{"compound": "amorphous InZnO_x (In/Zn = 1/3)", "system": "O atom (bonded to 4 Zn; 3.46 Å from the defect) at interstitial H (charge -1; as H on metal; nearest metals Zn at 1.6 Å, Zn at 1.9 Å, In at 2.7 Å, Zn at 2.9 Å and Zn at 2.9 Å)", "method": "r2SCAN", "remark": "such values missed their lab check; a learned potential made the glass; usually not the lowest form at this charge; includes a lasting rearrangement of the glass", "C_Q (e²qQ/h) of ¹⁷O [MHz]": -1.45, "quadrupole asymmetry parameter η": 0.34}
{"compound": "wurtzite AlN(0001) capacitor with shorted IrAl(110) electrodes", "system": "8-cation-layer film, IrAl electrodes (CsCl structure) strained to the film's lattice, monodomain, sharp interfaces", "method": "RPBE on r2SCAN+rVV10 geometries", "remark": "not checked against measurements; the electrode is strained by up to 5.8%; sensitive to the k-mesh", "internal electric field along the film normal (positive along the polarization) [MV/cm]": 0.2}
{"compound": "O at the Σ3 (110) twist grain boundary in bcc Mo", "system": "1.19 solute atoms per nm²", "method": "r2SCAN", "remark": "this method missed its lab check", "impurity segregation energy at its preferred segregation site, relative to its preferred site in bulk molybdenum (negative if bound) [eV]": -1.50}
{"compound": "gas-phase dissociative ionization e⁻ + GeCl(OEt) → GeCl + OEt⁺ (rearranged) + 2 e⁻", "method": "CCSD(T)//ωB97X-D3(BJ)", "remark": "not checked against measurements", "0 K thermochemical threshold energy [eV]": 10.33}
{"compound": "SiCl2 adsorbed on β-Si3N4(0001) with 6.0 NH2 and 6.0 NH per nm²", "system": "coverage 0.67 per nm², intact", "method": "ωB97M-V//r2SCAN+rVV10", "remark": "not checked against measurements; at best metastable, as a reacted form is lower in r2SCAN+rVV10", "ΔE_ads (negative means binding) [eV]": -1.59}
{"compound": "P42/nmc tetragonal HfO₂, Fe on 18.8% of cation sites, compensating O vacancies on 4.69% of O sites", "system": "fully relaxed Hf₂₆Fe₆O₆₁ supercell, one special quasi-random structure", "method": "PBEsol", "remark": "the same calculation in r2SCAN+rVV10 missed its lab check; the tetragonal cell is distorted, and is tetragonal only on average", "E − E_Pca2_1 [meV per formula unit]": -20.1}
{"compound": "P42/nmc tetragonal Hf₀.₅Zr₀.₅O₂, Dy on 18.8% of cation sites, compensating O vacancies on 4.69% of O sites", "system": "fully relaxed Hf₁₃Zr₁₃Dy₆O₆₁ supercell, one special quasi-random structure", "method": "HSE06", "remark": "not checked against measurements; the tetragonal cell is distorted, and is tetragonal only on average; nearer to cubic than to tetragonal; 4f levels left out", "calculated band-gap energy (counting any defect levels) [eV]": 5.61}
{"compound": "unpassivated silicon (100) in the p(2×2) tilted-dimer structure", "system": "Si atom (in SiH3; bonded to 3 H, and to Si of the surface) of reacted SiH3(NEt2) (split into SiH3 (on Si) and C4H10N (on Si)), surface coverage 0.85 nm⁻²", "method": "PBEsol ΔSCF on r2SCAN+rVV10 geometries", "remark": "not checked against measurements; other products may be lower", "core-level Si 2p3/2 binding-energy shift (relative to Si bonded to 3 H and N in gaseous SiH3(NEt2)) [eV]": -1.57}
{"compound": "monoclinic HfO2", "space_group": "P21/c", "system": "S on O's site, charge -1, spin 1/2, on the O site with 3 Hf at a mean 2.08 Å, about C1 symmetry, nucleus: Hf with 7 O at 2.05 to 2.24 Å, 3.31 Å from the atom with the most spin", "method": "PBEsol on HSE06 geometries", "spin-up minus spin-down electron count in the atom's Voronoi cell [electrons]": 0.043}
{"compound": "amorphous InGaZnO₄", "system": "O atom (bonded to 1 In, 1 Ga and 1 Zn; 2.83 Å from the defect) at an O vacancy holding one H (charge +1; as H on metal; the missing O was bonded to 2 In, 1 Ga and 1 Zn; nearest metals Ga at 1.7 Å, In at 2.4 Å, Zn at 2.6 Å, In at 2.8 Å and Zn at 3.2 Å)", "method": "HSE06 on r2SCAN geometries", "remark": "such values missed their lab check; a learned potential made the glass", "C_Q (e²qQ/h) of ¹⁷O [MHz]": 5.32}
{"compound": "initially bare CoSi2(111), ending in a Si-Co-Si trilayer, after adsorbing 3.6 F per nm²", "system": "surface area of 1.10 nm² per cell", "method": "r2SCAN+rVV10", "total number of ruptured back bonds in the cell": 0.0}
{"compound": "wurtzite Ga₀.₇₅Sc₀.₂₅N doped with 25% Al on the cation sites", "system": "fully relaxed Ga₂₄Sc₁₂Al₁₂N₄₈ supercell, one special quasi-random structure", "method": "r2SCAN+rVV10", "volume per cation [Å^3]": 23.48, "lattice parameter ratio c/a": 1.577, "mean wurtzite internal parameter u": 0.3860}
{"compound": "HfO₂ (polar orthorhombic, No. 29) doped with Sc on 3.12% of cation sites and F on 1.56% of anion sites", "system": "σ = 0, Hf₃₁ScO₆₃F SQS (one configuration), monodomain, direction 1 = longest axis, direction 3 = +P defined from the fluorite structure", "method": "r2SCAN", "remark": "not checked against measurements", "e33 [C m⁻²]": -1.22, "e31 [C m⁻²]": -1.79, "e32 [C m⁻²]": -1.43, "e15 [C m⁻²]": -0.30, "e24 [C m⁻²]": 0.60}
{"compound": "(110) surface of MgF₂", "system": "reaction Mg* + 2 F* + 2 NH3(g) → Mg vacancy + MgF2(NH3)2(g) at a top Mg atom (originally bonded to 5 F), surface area of 1.58 nm² per cell", "method": "HSE06-D3(BJ)//r2SCAN+rVV10", "remark": "not checked against measurements", "ΔE_rxn per atom removed (overall reaction) [eV]": 3.72}
{"compound": "Zn-Si codoped zincblende GaN with 4.17% and 4.17% of the cations replaced, respectively", "system": "fully relaxed Ga₄₄Zn₂Si₂N₄₈ supercell, one special quasi-random structure", "method": "r2SCAN+rVV10", "mean q_B(Ga) [e]": 1.66, "mean q_B(Si) [e]": 3.14, "mean q_B(Zn) [e]": 1.11, "mean q_B(N) [e]": -1.69}
{"compound": "amorphous In-Ga-Zn-O (In:Ga:Zn = 2:1:1)", "system": "O atom (bonded to 2 In and 1 Ga at 1.86 to 2.18 Å), quenched structure 6, no defects", "method": "r2SCAN", "remark": "such values missed their lab check; a learned potential made the glass", "C_Q (e²qQ/h) of ¹⁷O [MHz]": 4.95, "quadrupole asymmetry parameter η": 0.81}
{"compound": "reaction Ni(dmap)2* → Ni(CH3N(CH2)CH2CH(CH3)O)(dmap)* + H* on Ni-terminated δ-Ni2Si(100) (axes b < a < c)", "system": "dmap: 1-dimethylamino-2-propoxide", "method": "harmonic transition-state theory on RPBE//rev-vdW-DF2", "log10 of the rate constant of the forward reaction in s⁻¹ at 200 °C": 1.2, "log10 of the rate constant of the forward reaction in s⁻¹ at 300 °C": 3.3, "log10 of the rate constant of the forward reaction in s⁻¹ at 400 °C": 4.7, "log10 k_b (s⁻¹ per site, unit coverages) at 300 °C": 2.8, "log10 of the reactive uptake coefficient per gas-surface collision at T = 300 °C": -12.7}
{"compound": "transition state of the gas-phase protolysis ScCp3 + HI → ScCp2I + CpH", "system": "on the singlet surface", "method": "ωB97X-D3(BJ)", "imaginary frequency magnitude [cm⁻¹]": 78, "sum of Hirshfeld atomic charges Σq over the fragment from reactant 1 [e]": -0.09}
{"compound": "W(110)/a-SiO₂/W(110) MIM structure with 1.8 added oxygen atoms per nm²", "system": "O atom (bonded to 2 Si at 1.64 to 1.72 Å and 1 W at 2.46 Å; 2.5 Å into the amorphous SiO2 from the electrode's outer plane) in a stack", "method": "PBEsol ΔSCF on r2SCAN geometries", "remark": "atoms' shifts narrowly missed their lab check; one small model of the interface; the stack has a lower, rebuilt form; the shift's zero is unsure by a few tenths of an eV", "oxygen 1s binding energy minus its average over the amorphous SiO₂ region 3 to 5.5 Å away from the metal [eV]": -0.62, "initial-state term of ΔE_B(O 1s) relative to the mean E_B at 3–5.5 Å from the metal in the a-SiO₂ [eV]": 0.37, "final-state (relaxation) component of the O 1s chemical shift referenced to the mean peak position in amorphous SiO₂ at 3 to 5.5 Å from the metal [eV]": -0.99}
{"compound": "zinc-blende AlAs", "space_group": "F-43m", "system": "Fe on Al's site, charge -1, 4 unpaired electrons, no free-carrier scattering, 1e20 defects/cm³", "method": "HSE06 (partly with r2SCAN force constants) + T-matrix and Boltzmann transport", "remark": "the same calculation in r2SCAN missed its lab check on dopants that give free carriers; the defect's scattering is probably a little low; leaves out scattering by the defect's spin or reorientation", "mean phonon-defect scattering rate τ⁻¹ at 0.5 THz from the force-constant perturbation V_K alone [ns⁻¹]": 0.011, "mean phonon-defect scattering rate τ⁻¹ at 1 THz from the force-constant perturbation V_K alone [ns⁻¹]": 0.20, "mean phonon-defect scattering rate τ⁻¹ at 1.5 THz from the force-constant perturbation V_K alone [ns⁻¹]": 1.3, "mean phonon-defect scattering rate τ⁻¹ at 2 THz from the force-constant perturbation V_K alone [ns⁻¹]": 8.7, "mean phonon-defect scattering rate τ⁻¹ at 3 THz from the force-constant perturbation V_K alone [ns⁻¹]": 51, "mean phonon-defect scattering rate τ⁻¹ at 4 THz from the force-constant perturbation V_K alone [ns⁻¹]": 33}
{"compound": "alpha-quartz silica", "system": "O-site vacancy paired with a substitutional Zr impurity at the Si site (V_O–Zr_Si), charge 0, atom: Zr with 3 O at 1.92 to 1.94 Å, part of the defect", "method": "r2SCAN", "remark": "the vacancy's electrons may be shared out unevenly", "Zr Bader charge q (ground state) [e]": 2.41}
{"compound": "bare Ru(0001) vs. methylated a-SiO₂ as a SiOCH model (2.8 nm⁻² Si-CH₃, 1.4 nm⁻² OH)", "system": "initial uptake of (2,4-dimethylpentadienyl)(ethylcyclopentadienyl)ruthenium after the inhibitor acetylacetone (enol) (100 Pa; a layer with a one-molecule gap in each cell wherever it stays), precursor partial pressure 10 Pa", "method": "transition-state theory on rev-vdW-DF2//r2SCAN+rVV10 (no better than guessing on published processes)", "remark": "this method missed its lab check on sticking probabilities; first steps on ideal surfaces, not a film's selectivity; one patch of a glass that a learned potential made; the limits are for a further step that takes 1 s or no time; the slab may have a lower form; this approach missed its lab check on selectivity; uptake on Ru(0001) may be too high; uptake on SiOCH may be too low", "lower limit of log10 of the uptake-rate ratio Ru(0001)/SiOCH at 150 °C": 10.9, "orders of magnitude by which uptake on Ru(0001) is faster than on SiOCH at 150 °C, upper limit": 12.4}
{"compound": "the reaction RuHCl3* → RuCl3* + H* on Al-terminated RuAl(100)", "method": "optB88-vdW//rev-vdW-DF2", "remark": "the same calculation in rev-vdW-DF2 missed its lab check", "E_TS − E_IS, with the adsorbed reactant as initial state [eV]": 1.31}
{"compound": "reaction C2H2* → 2 CH* on Al-terminated γ-TiAl(110)", "method": "rev-vdW-DF2", "remark": "this method missed its lab check", "E_TS − E_IS, with the adsorbed reactant as initial state [eV]": 0.31, "transition-state energy referenced to the vapour-phase reactant [eV]": -2.36}
{"compound": "indium phosphide", "space_group": "F4̄3m, #216", "system": "Cu interstitial at the (111) coherent twin boundary, twinned by rotation, not reflection, net charge +1", "method": "r2SCAN (VASP)", "Bader charge of Cu at the lowest-energy site in the fault [e]": 0.2, "minimum Cu–P separation for the most stable site within the fault [Å]": 2.372, "QTAIM charge of Cu at a site remote from the fault [e]": 0.3, "shortest Cu–P bond length far from the fault [Å]": 2.386}
{"compound": "CuAl2", "space_group": "I4/mcm", "system": "Ta on Al's site", "method": "RPBE", "remark": "not checked against measurements", "E_f − E_f,min for Ta sites, Cu-rich limit bounded by zero native defect formation energy [eV]": 0.00, "E_f − E_f,min for Ta sites, Al-rich limit bounded by zero native defect formation energy [eV]": 0.00, "defect formation energy relative to the lowest-energy Ta site, with chemical potentials halfway between their extremes [eV]": 0.00}
{"compound": "Ru(C₆H₆) + H₂ → RuH₂(C₆H₆) (gas phase, oxidative addition)", "method": "PW6B95-D3(BJ) on a saddle from the learned potential OrbMol-v2", "remark": "not checked against measurements; DFT didn't confirm this saddle", "saddle-point electronic energy on the singlet PES relative to the reactant asymptote [kJ mol⁻¹]": 28.1, "transition-state electronic energy relative to the separated reactants (triplet path, step 1 of 2) [kJ/mol]": -11.7}
{"compound": "otherwise clean GaN(101̄0) surface", "system": "reaction N2H4(g) + H* → N2H3* + H2(g) (exchange with a surface group; the molecule's H atom bonds to the surface group's H atom, and the rest of the molecule stays on the surface) at a surface Ga atom, A = 1.32 nm² per surface cell", "method": "ωB97M-V//r2SCAN+rVV10", "remark": "not checked against measurements; the barrier may be largely the molecule's release from another site", "activation barrier relative to the adsorbed state [eV]": 2.33, "transition-state energy relative to the separated reactants [eV]": 0.19, "barrier for the back reaction of the adsorbed products [eV]": 1.52}
{"compound": "ordinary Ga–O bond in the vicinity of the interface of amorphous HfO₂ on amorphous InGa₃Zn₂O₈", "system": "2.2 Å into the amorphous InGa3Zn2O8 from interface 1, total charge 0, reaction: Ga-O + NH3 → Ga-NH2 + H-O", "method": "HISS", "remark": "one path at one site in one model; an end point may not be fully relaxed; the end is hardly a minimum; the products have a lower arrangement; not checked against measurements", "ΔE = E_final − E_initial [eV]": 1.20}
{"compound": "amorphous In-Ga-Zn-O (In:Ga:Zn = 1:4:1)", "system": "In atom (neighbours O at 2.10, 2.18, 2.32 and 2.35 Å; H at 2.04 Å; nearest metal Ga at 2.95 Å; 1.84 Å from the defect) at an O vacancy holding one H (charge 0; as H on metal; the missing O was bonded to 1 In, 1 Ga and 1 Zn; nearest metals Ga at 1.7 Å, In at 1.8 Å, Zn at 2.1 Å, Ga at 3.5 Å and Zn at 3.6 Å)", "method": "r2SCAN", "remark": "a learned potential made the glass; it may ionize in a larger cell; this form is never the stable one in HSE06", "s-projected atomic spin population (PAW sphere) [electrons]": 0.055, "p-electron spin moment of the atom within its PAW sphere [electrons]": 0.040, "net spin of d character in the atom's projector augmented-wave sphere [electrons]": 0.009}
{"compound": "C diffusion along the Σ5(210)[001] symmetric tilt GB in bcc Nb", "method": "r2SCAN", "remark": "this method missed its lab check", "ΔE_sub of C relative to the most stable C state there [eV]": 1.29, "relative energy of interstitial C, referenced to the most stable C state there [eV]": 0.00}
{"compound": "gaseous MoF4Cl", "system": "name: chlorotetrafluoromolybdenum", "method": "binary-encounter-Bethe (BEB) theory on Hartree-Fock orbitals with an ωB97M-V threshold", "remark": "not checked against measurements; Hartree-Fock's electronic state may differ from DFT's", "total cross section for ionization by electron impact at 100 eV [Å²]": 9.57, "total cross section for ionization by electron impact at 200 eV [Å²]": 8.67, "total cross section for ionization by electron impact at 500 eV [Å²]": 5.67, "total cross section for ionization by electron impact at 1000 eV [Å²]": 3.60}